DFT results

Se4 Te2 W3 (P-3m1) by DFT-LDA => density of states within about 0.2 eV of the Fermi energy 0.260 states/eV per atom
SrCaAu2As2 (Imm2) by r²SCAN => average nearest-neighbor distance around Ca (CN = 12) 3.287 angstrom
α-N (Pa-3), P = 2 GPa by vdW-DF3-opt1 (remark: doubtful: the result may have an error that comes from the set-up or the analysis) => lowest optical phonon frequency at Γ (imaginary shown as negative) 24.36 cm^-1
Ba2 Ra1 Se3 (P-3m1) by PET-MAD-S 1.6 (machine-learned potential) => volume per atom 37.6 Å³ per atom